DFT results

Crystal  Case  Method  Remark  Adsorbate binding energy E_b (more negative = stronger binding) [eV]
PH3 adsorbed on fluorinated monoclinic ZrO2(-111), with 18.0 F per nm²  coverage 0.75 per nm², intact  HSE06-D3//r2SCAN+rVV10  not checked against measurements; the surface is metastable, as it has a lower form; a bond of the surface opens  -0.81
SiMe3Cl adsorbed on bare Si(100), with buckled dimers (p(2×2))  0.85 intact molecules per nm²  CCSD(T)-corrected RPA+rSE//r2SCAN+rVV10  not checked against measurements; at best metastable, as a reacted form is lower in r2SCAN+rVV10  -0.62